First-principles data

Ga$_2$Nb$_5$Sb(100) surface (No. 140); the study of adsorption in HSE06 (starting from r2SCAN's structures); HSE06 adsorption energy of O -2.453 eV
As$_7$Ga$_8$Sb(110) surface (No. 216); the study of adsorption in HSE06 (starting from r2SCAN's structures) (remark: on one of two sides that nearly tie); HSE06 adsorption energy of O 1.10 eV; HSE06 adsorption energy of S 0.10 eV; difference in adsorption energies (O minus S) at the HSE06 level 1.00 eV